Calculated properties

1. WC (space group P-6m2), Br_i migration, host C pushed off its site and replaced by Br in the relaxed initial state: DFT-r2SCAN (remark: not checked against measurements; the small cell strains the interstitial, raising its energy; the small cell strains the saddle, raising its energy; a lower path may have been missed) migration barrier for 3D diffusion without ZPE correction 6.50 eV, migration energy for three-dimensional diffusion including zero-point energy 6.49 eV
2. Ni3Al (space group Pm-3m), I migration by the interstitial mechanism, at rest I takes a site of Al and pushes that atom out: DFT-r2SCAN (remark: not checked against measurements; run without spin, though r2SCAN would give the crystal moments; the lowest interstitial has a host atom off its site, which may take a high barrier to reach; in the undisturbed crystal it would dissolve less, bind to vacancies much more strongly and perhaps move faster; the small cell strains the interstitial, raising its energy; the small cell strains the saddle, raising its energy; reaching this path from the most stable site may cost more) migration barrier for 3D diffusion without ZPE correction 1.34 eV, migration energy for three-dimensional diffusion including zero-point energy 1.33 eV
3. TiAlN2 (space group I41/amd), C migration by the interstitial mechanism, at rest C takes a site of N and pushes that atom out: RPBE on rescaled r2SCAN geometries (remark: not checked against measurements) migration barrier for 3D diffusion without ZPE correction 2.30 eV, activation energy for three-dimensional migration including r2SCAN zero-point energy 2.25 eV
4. Re (space group P63/mmc), N_i migration: RPBE on rescaled r2SCAN geometries (remark: the same calculation in r2SCAN missed its lab check on diffusivities) migration barrier for 3D diffusion without ZPE correction 1.82 eV, activation energy for three-dimensional migration including r2SCAN zero-point energy 1.80 eV
5. TaSi2 (space group P6222), B migration by the interstitial mechanism: DFT-r2SCAN (remark: not checked against measurements) migration barrier for 3D diffusion without ZPE correction 2.18 eV, migration energy for three-dimensional diffusion including zero-point energy 2.16 eV
6. W (space group Pm-3n), B_i migration: RPBE on rescaled r2SCAN geometries (remark: the same calculation in r2SCAN missed its lab check on diffusivities) migration barrier for 3D diffusion without ZPE correction 0.63 eV, activation energy for three-dimensional migration including r2SCAN zero-point energy 0.61 eV